DFT results

Within GGA-PBE, ordered Zr0.25Ti0.75N (C2/m) (+1.5% uniaxial strain along [001]) is found to have a lattice constant a of 10.13 Å, a unit cell dimension b of 3.061 Å, a unit-cell parameter c of 5.420 Å, a mass density of 5.837 g/cm³, an average nearest-neighbor distance of 2.120 Å and a smallest first-neighbour distance of nitrogen of 2.084 Å.